Calculated properties

Formula, Case, Functional, Remark, Result
Si–N bond cleavage by OH⁻ at Si(NH2)2-NH in the Si(NH2)2NH(SiH2NH) ring (silicon nitride cluster model) in aqueous solution, "plus 3 explicit H2O, etchant conc. 1 M, proceeding associatively", DLPNO-CCSD(T)/CBS//B3LYP-D4 plus ωB97M-V/SMD solvation, this method missed its lab check; ωB97M-V's Si-N barriers are far below those from measured etch rates, "effective activation Gibbs energy at 25 °C (maximum rise above the lowest preceding minimum, reactants included) 60.0 kJ/mol; log10 of the Eyring rate constant per bond (s⁻¹) at 25 °C and 1 M etchant 2.3"
hydrolytic Zr–N bond scission by H2O in aqueous solution (oxidised zirconium nitride surface modelled as a ZrF3-NHZr(OH)3 cluster), "pure-water hydrolysis, 3 explicit water molecules added", ωB97M-V/C-PCM//B3LYP-D4, "this method missed its lab check; the metal has fewer neighbors than in many solids, so may react far more easily than its film; the metal may hold too few waters; ωB97M-V's barriers on metals are below measured ones; forms with a further bridge, which can be much lower, were left out", "effective activation Gibbs energy at 25 °C (maximum rise above the lowest preceding minimum, reactants included) 100.9 kJ/mol; log10 of the Eyring rate constant per bond (s⁻¹) in pure water at 25 °C -4.9"
the aqueous cleavage of the Si-N bond of SiH(OH)2-NHSiH3 (a cluster model of silicon nitride) by OH⁻, "3 further explicit waters, etchant at 1 mol/L, an alternative to the lowest path found, associative path", LC-ωPBE-D3(BJ)/SMD//B3LYP-D4, this method missed its lab check; ωB97M-V's Si-N barriers are far below those from measured etch rates, "effective activation Gibbs energy at 25 °C (maximum rise above the lowest preceding minimum, reactants included) 46.7 kJ/mol"
wet-etch reaction in which HCl in water breaks the Si-Si bond of silicon modeled as a Si(SiH3)(OH)2-SiH3 cluster, "extra explicit H2O: 3, etchant: 1 mol/L, preassociated, pathway: direct, no adduct", DLPNO-CCSD(T)/CBS//B3LYP-D4 plus ωB97M-V/SMD solvation, this method missed its lab check, "effective activation Gibbs energy at 25 °C (maximum rise above the lowest preceding minimum, reactants included) 115.4 kJ/mol; common logarithm of the transition-state theory (TST) rate per bond per second with 1 molar pre-associated etchant at 25 °C -7.4"